With HISS, we obtain for an O dangling bond (backed by one Hf) near the interface of amorphous HfO2 on monolayer WS2 (2.0 Å into the amorphous HfO2 from interface 1) (remark: one site in one model; the same calculation in HSE06 missed its lab check) a transition level above valence band of monolayer WS2 (+1/-1) of 0.55 eV.

With LDA on r2SCAN+rVV10 geometries, we obtain for a free-standing (011) film of 6 cation layers cut from monoclinic (P21/c) HfO2 (bare) (remark: not checked against measurements) a surface energy (mean of both faces) of 1.8 J/m², an energy relative to the bulk monoclinic (P21/c) phase of 707.9 meV per cation and a magnitude of the difference between its faces' vacuum levels of 0.00 eV.

With PBE0-D3(BJ)//ωB97X-D3(BJ), we obtain for cleavage of the Si(NH3)–F bond in gas-phase SiF(NH3) (remark: not checked against measurements) a bond dissociation energy at 0 K of 5.74 eV.

With r2SCAN, we obtain for the F–vacancy complex in Mo (Im-3m) (F neighboring 5 Mo, incl. vacancy formation, μ_F from F2(g)) (remark: not checked against measurements) a solution energy (without zero-point energy) of 1.05 eV and a solution energy (with zero-point energy) of 1.06 eV.

With r2SCAN+rVV10, we obtain for a surface Si atom (bonded to 3 O, and to O of the adsorbate; 1.4 Å below the adsorbate-free surface's top heavy atom) beside reacted atomic O (turned into HO2 (with OH from the slab, on Si)) on (101)-oriented α-cristobalite SiO2 with a single-silanol surface concentration of 4.9 × 10¹⁴ cm⁻² (adsorbate coverage of 0.61 per nm²) (remark: other products may be lower) a shortest bond length Si-O of 1.61 Å, a longest bond length Si-O of 1.62 Å and a bond length Si-O (to the adsorbate) of 1.66 Å.

Calculations on the aqueous cleavage of the Si-O bond of Si(OH)3-OPO(OH)2 (a cluster model of phosphosilicate glass) by H3PO4 (3 further explicit waters, etchant at 1 mol/L, associative path) with B3LYP-D4/C-PCM (remark: this method missed its lab check) yield a Gibbs energy rise at 25 °C (between the two points that set ωB97M-V's barrier) of 46.3 kJ/mol.

With r2SCAN with spin–orbit coupling + Boltzmann transport with a constant mean free path, we obtain for Cu2TlS2 (I4/mmm) (r2SCAN-optimized geometry) (remark: the same calculation in r2SCAN missed its lab check; so anisotropic that a polycrystal's value can lie far from the mean) an ordinary weak-field Hall coefficient at 295 K (negative if electron-like) (field along a) of 3.78 ×10⁻¹⁰ m³/C, an ordinary weak-field Hall coefficient at 295 K (negative if electron-like) (field along c) of 4.34 ×10⁻¹⁰ m³/C and an ordinary weak-field Hall coefficient at 295 K (negative if electron-like) (averaged over directions) of 3.96 ×10⁻¹⁰ m³/C.

Calculations on the reaction InCp → In* + C5H5* (InCp = (cyclopentadienyl)indium) on bare TiN(100) (1.16 nm² cell) with optB88-vdW//r2SCAN+rVV10 (remark: not checked against measurements) yield a reaction energy (from the separated reactants to the adsorbed products) of -1.15 eV.

Calculations on adsorbed BCl3 on clean MgO(100) (intact molecule, surface coverage 0.71 nm^-2) with ωB97M-V//r2SCAN+rVV10 (remark: not checked against measurements; a bond of the surface opens) yield an adsorption energy (negative if bound) of -2.32 eV.

With r2SCAN-D4/SMD//B3LYP-D4 with 12 explicit outer waters, we obtain for the reaction [Fe(NH3)2(H2O)4]³⁺ ⇌ [Fe(NH3)2(OH)(H2O)3]²⁺ + H⁺ in aqueous solution (remark: the same calculation in ωB97M-V/SMD missed its lab check; the method's mean absolute error on like measurements is 2.6 log units) a pKa at 25 °C of 2.3.

Calculations on the ligand transfer F* + AlCl(CH3)2 → CH3* + AlFCl(CH3), which hands CH3 to a top Al atom (originally bonded to 4 F and 2 O) on AlOF (amorphous) (A = 1.39 nm² per surface cell) with rev-vdW-DF2//r2SCAN+rVV10 (remark: r2SCAN+rVV10 missed its lab check on barriers; a higher saddle may lie on the way; a lower path may exist; one site of one small amorphous model; the barrier may be largely the molecule's release from another site; the starting site has a lower form) yield a transition-state energy (relative to the separated reactants) of 0.54 eV, a reverse barrier (from the adsorbed products) of 2.04 eV and an overall barrier (largest rise from any state to a later one, desorption included) of 2.20 eV.

With r2SCAN, we obtain for a Zn atom (bonded to 4 O; 3.22 Å from the defect) at interstitial H (charge -1; as H on metal; nearest metals Ga at 1.6 Å, In at 2.1 Å, Zn at 2.6 Å, Zn at 3.2 Å and Zn at 3.3 Å) in amorphous InGaZnO4 quenched at 3 K/ps (remark: such values missed their lab check; a learned potential made the glass; usually not the lowest form at this charge; includes a lasting rearrangement of the glass; the sign means little, as η is near 1) a quadrupole coupling C_Q of ⁶⁷Zn of 17.4 MHz and a field-gradient asymmetry η of 0.97.

With BEEF-vdW on rescaled rev-vdW-DF2 geometries, we obtain for a single Al_Si defect 0.5 Å beneath the Si-terminated t-WSi2(112) surface (remark: the same calculation in rev-vdW-DF2 missed its lab check on pure metals) a substitution energy (Al taken from solid Al, Si returned to solid Si) of -0.02 eV and a segregation energy (from the like site 4.4 Å deep, negative if this site is favored) of -0.20 eV.

With r2SCAN+rVV10, we obtain for Hf0.5Zr0.5O2 in the tetragonal P42/nmc phase with 6.25% lanthanum and 6.25% phosphorus substitution on the cation sublattice (relaxed lattice parameters and positions (zero stress), one Hf14Zr14La2P2O64 SQS, no configurational averaging) (remark: the tetragonal cell is distorted, and is tetragonal only on average) a volume per cation site of 34.07 Å³.

With rev-vdW-DF2//r2SCAN+rVV10, we obtain for Y(EtCp)3 adsorbed on hydroxylated α-Al2O3(0001), with 15.3 bridging OH per nm² (intact molecule, surface coverage 0.73 nm^-2) (remark: not checked against measurements) an adsorption energy (negative if bound) of -0.95 eV.

With transition-state theory on rev-vdW-DF2//r2SCAN+rVV10, we obtain for the reaction AlH3(NMe3) → AlH2(NMe3)* + H* (AlH3(NMe3) = trihydrido(trimethylamine)aluminium) at a full inhibitor layer of aniline (bound by aniline → C6H6N* + ½ H2; 1.9 per nm²), less one molecule per cell, on bare Ru(0001) (1.57 nm² cell, gas at 10 Pa) (remark: not checked against measurements; with estimated vibrations) a Arrhenius activation energy of the reaction from the adsorbed state (250 °C) of 0.15 eV, a log10 of the rate constant of the reaction from the adsorbed state in s⁻¹ (250 °C) of 11.7 and a log10 of the reaction probability per collision (250 °C) of 0.0.

With transition-state theory on ωB97M(2)//PBE0-D3(BJ), we obtain for the gas-phase reaction Sb(NHMe)3 → SbH(NHMe)2 + HN=CH2 (remark: not checked against measurements) a log10 of the high-pressure rate constant in s⁻¹ (200 °C) of -10.2, a log10 of the high-pressure rate constant in s⁻¹ (300 °C) of -6.1 and a log10 of the high-pressure rate constant in s⁻¹ (400 °C) of -3.2.

Calculations on the gas-phase reaction GeH2Br2 → GeHBr2 + H with PBE0-D3(BJ) yield a bond dissociation enthalpy at 298 K of 314.8 kJ/mol and a reaction entropy at 298 K and 1 bar of 125 J/(mol K).

Calculations on a germanium interstitial in zincblende SiGe (an ordered alloy, charge +1, spin 1/2, about Cs symmetry, nucleus: Si with 4 Ge at 2.40 to 2.41 Å, 4.62 Å from the atom with the most spin) with r2SCAN on HSE06 geometries (remark: this charge is never the stable one; the isotropic part lacks core polarization) yield an isotropic ²⁹Si hyperfine coupling a of -72.9 MHz and an axial ²⁹Si hyperfine coupling b (A∥ = a + 2b) of -3.19 MHz.

With r2SCAN, we obtain for W at the coincidence interface of Mo(110) with bcc Ta(110) (one solute atom per 0.63 nm², matched at 9:8 surface cells, rotated by 19.5°, Ta strained by 1.1% and 1.1%) (remark: not checked against measurements; an idealized interface, with no sites tried inside the Ta; an atom of the conductor has entered the other material) a free-surface segregation energy from a substitutional site in bulk Mo (negative if bound) (solute on the Ta fracture surface) of 1.88 eV.

With rev-vdW-DF2, we obtain for the elementary step C2H5* + * → C2H4* + H* on Pt(111) (remark: not checked against measurements) a reaction energy (each species adsorbed separately) of -0.29 eV.

Calculations on a C atom (bonded to H and 2 C; C-C 1.38 to 1.39 Å; one of 2 alike) of intact adsorbed pyridine on bare AlN(10-10) (coverage 1.08 per nm²) with HSE06 ΔSCF on r2SCAN+rVV10 geometries (remark: not checked against measurements; less sure, as electrons probably drifted into a level that the hole pulls down) yield a core-level C 1s binding-energy shift (relative to C bonded to H and 2 C in gaseous pyridine, 1.39 and 1.39 Å from its heavy neighbours) of 0.24 eV.

Calculations on tantalum in an interstitial position in β-SiC with G0W0@r2SCAN + r2SCAN relaxation energies (remark: a lower state may be missing; spin-orbit coupling matters here, and is left out; less sure for a partly filled d or f shell; an unsure finite-size correction; not converged with the cell's size; not checked against measurements) yield a transition level above valence band (+3/+2) of 1.18 eV.

With ωB97M(2)//PBE0-D3(BJ), we obtain for the gas-phase reaction Al(OtBu)3 + NH3 → Al(NH2)(OtBu)2 + tBuOH (remark: not checked against measurements) a reaction enthalpy at 298 K of 51.1 kJ/mol.